First-principles data

Cd2OSe in I-42d / SevenNet-0+D3(BJ) (machine-learned potential) / cell volume per atom: 22.0 Å³/atom